Calculations on TiNbAuGa (space group Pmmm) with r2SCAN yield a CIE 1976 lightness of 75, an a* coordinate in CIELAB color space of 3, a b* value of 1 and a metric chroma C*ab of 3.